Simulation summary

With r2SCAN, we obtain for K<sub>2</sub>NaFeO<sub>3</sub> (C2/m) a mean specific surface energy of the Wulff polyhedron of 0.48 J/m², a proportion of the equilibrium particle surface occupied by the dominant facet type of 45 %, a flatness of the crystal's equilibrium form of 1.581, an elongation of the equilibrium crystal shape of 1.21, a degree of sphericity of the equilibrium crystal habit of 0.84 and a nanoparticle formation energy (size 5 nm) of -1.559 eV atom⁻¹.
Calculations on LaSn2 (Cmcm) with r²SCAN+rVV10 (remark: with most of the surface rearranged) yield a mean specific surface energy of the Wulff polyhedron of 0.84 J/m², a proportion of the equilibrium particle surface occupied by the dominant facet type of 25 %, a flatness of the crystal's equilibrium form of 1.007, an elongation of the equilibrium crystal shape of 1.04, a degree of sphericity of the equilibrium crystal habit of 0.97 and a nanoparticle formation energy (size 5 nm) of -0.540 eV atom⁻¹.
With r2SCAN, we obtain for SrB4O7 (Pmn21) a mean specific surface energy of the Wulff polyhedron of 1.10 J/m² and an elongation of the equilibrium crystal shape of 1.21.
With r²SCAN+rVV10, we obtain for Y3Te2 (C2/m) a mean specific surface energy of the Wulff polyhedron of 0.666 J/m², a proportion of the equilibrium particle surface occupied by the dominant facet type of 54 %, a flatness of the crystal's equilibrium form of 1.01, an elongation of the equilibrium crystal shape of 1.05 and a nanoparticle formation energy (size 5 nm) of -0.959 eV atom⁻¹.
With r2SCAN, we obtain for Y4CO3 (Pm-3m) a mean specific surface energy of the Wulff polyhedron of 1.14 J/m², a proportion of the equilibrium particle surface occupied by the dominant facet type of 82 %, a flatness of the crystal's equilibrium form of 1, an elongation of the equilibrium crystal shape of 1 and a nanoparticle formation energy (size 5 nm) of -2.393 eV atom⁻¹.
Calculations on Fe<sub>7</sub>Ni<sub>5</sub> (P4/mmm) with r2SCAN yield a mean specific surface energy of the Wulff polyhedron of 2.43 J/m², a flatness of the crystal's equilibrium form of 1.02, an elongation of the equilibrium crystal shape of 1, a degree of sphericity of the equilibrium crystal habit of 0.96 and a nanoparticle formation energy (size 5 nm) of 0.149 eV atom⁻¹.
Calculations on La<sub>2</sub>SbO (P4/nmm) with r2SCAN yield a mean specific surface energy of the Wulff polyhedron of 0.72 J/m², a proportion of the equilibrium particle surface occupied by the dominant facet type of 37 %, a flatness of the crystal's equilibrium form of 1.31, an elongation of the equilibrium crystal shape of 1, a degree of sphericity of the equilibrium crystal habit of 0.89 and a nanoparticle formation energy (size 5 nm) of -2.178 eV atom⁻¹.
Calculations on LaCCl (C2/m) with r²SCAN+rVV10 yield a mean specific surface energy of the Wulff polyhedron of 0.25 J/m², a proportion of the equilibrium particle surface occupied by the dominant facet type of 70 %, a flatness of the crystal's equilibrium form of 5.31, an elongation of the equilibrium crystal shape of 1.02, a degree of sphericity of the equilibrium crystal habit of 0.59 and a nanoparticle formation energy (size 5 nm) of -1.470 eV atom⁻¹.
With r²SCAN+rVV10, we obtain for Zr3GaO (Pnma) a mean specific surface energy of the Wulff polyhedron of 2.034 J/m², a proportion of the equilibrium particle surface occupied by the dominant facet type of 17 %, a flatness of the crystal's equilibrium form of 1.01, an elongation of the equilibrium crystal shape of 1.06, a degree of sphericity of the equilibrium crystal habit of 0.97 and a nanoparticle formation energy (size 5 nm) of -1.228 eV atom⁻¹.
With r²SCAN+rVV10, we obtain for Cu<sub>7</sub>Si (P-6m2) a mean specific surface energy of the Wulff polyhedron of 1.82 J/m², a proportion of the equilibrium particle surface occupied by the dominant facet type of 35 %, a flatness of the crystal's equilibrium form of 1, an elongation of the equilibrium crystal shape of 1.05, a degree of sphericity of the equilibrium crystal habit of 0.95 and a nanoparticle formation energy (size 5 nm) of 0.115 eV atom⁻¹.
With r2SCAN, we obtain for Ba<sub>3</sub>In<sub>2</sub>O<sub>6</sub> (I4/mmm) a mean specific surface energy of the Wulff polyhedron of 0.77 J/m², a proportion of the equilibrium particle surface occupied by the dominant facet type of 49 %, a flatness of the crystal's equilibrium form of 1.1, an elongation of the equilibrium crystal shape of 1, a degree of sphericity of the equilibrium crystal habit of 0.90 and a nanoparticle formation energy (size 5 nm) of -2.302 eV atom⁻¹.
Calculations on RbInSb (P-3m1) with r²SCAN+rVV10 yield a mean specific surface energy of the Wulff polyhedron of 0.18 J/m², a proportion of the equilibrium particle surface occupied by the dominant facet type of 51 %, a flatness of the crystal's equilibrium form of 2.73, an elongation of the equilibrium crystal shape of 1 and a nanoparticle formation energy (size 5 nm) of -0.247 eV atom⁻¹.